[r2SCAN meta-GGA] Ca2Pd3ZnGe4 (P-4m2): formation energy = -0.62 eV per atom